First-principles data

compound; system; theory; remark; result
unsupported 8-cation-layer (011) slab cleaved from ferroelectric o-HfO2 (Pca21); polar axis along c, each face with 1 extra O in peroxide form per 37 Å² surface cell; r2SCAN+rVV10; "not checked against measurements; it may have no barrier to the lower form; only metastable"; "average bond distance in metal layer 1 counting from the positively polarised surface 2.091 Å; average bond distance in metal layer 2 counting from the positively polarised surface 2.159 Å; average bond distance in metal layer 3 counting from the positively polarised surface 2.127 Å; average bond distance in metal layer 4 counting from the positively polarised surface 2.118 Å; average bond distance in metal layer 5 counting from the positively polarised surface 2.113 Å; average bond distance in metal layer 6 counting from the positively polarised surface 2.129 Å"
unsupported 6-cation-layer (100) slab cleaved from ferroelectric o-ZrO2 (Pca21); c as the polar axis, uptake of 2 HF per surface in a 26 Å² cell; r2SCAN+rVV10; not checked against measurements; "layer-averaged bond length for cation layer 1 (layer 1 outermost, both faces averaged) 2.123 Å; layer-averaged bond length for cation layer 2 (layer 1 outermost, both faces averaged) 2.149 Å; layer-averaged bond length for cation layer 3 (layer 1 outermost, both faces averaged) 2.149 Å"
T-phase (P42/nmc) Hf0.5Zr0.5O2 (112) film with 8 layers of metal ions and vacuum on both sides; layered order with alternate Hf and Zr planes, 3.6 × 3.6 × 5.2 Å reference cell for indices, +3% biaxial lattice strain, no surface passivation; r2SCAN+rVV10; "not checked against measurements; it may have no barrier to the lower form; only metastable"; "layer-averaged bond length for cation layer 1 (layer 1 outermost, both faces averaged) 2.042 Å; layer-averaged bond length for cation layer 2 (layer 1 outermost, both faces averaged) 2.104 Å; layer-averaged bond length for cation layer 3 (layer 1 outermost, both faces averaged) 2.159 Å; layer-averaged bond length for cation layer 4 (layer 1 outermost, both faces averaged) 2.149 Å"